Rb2CdPuS4 (space group No. 10) was studied in HSE06, where its calculated band gap Eg equals 1.37 eV.
Within r2SCAN+rVV10, FrLiPbS2 (space group No. 12) is found to have a calculated band gap Eg of 2.05 eV.
BaCuAl2 (space group No. 63) was studied in r²SCAN, where its calculated band gap Eg equals 0.00 eV.
Within HSE06, Ag3MnBr6Cl2 (space group No. 12) is found to have a calculated band gap Eg of 0.22 eV.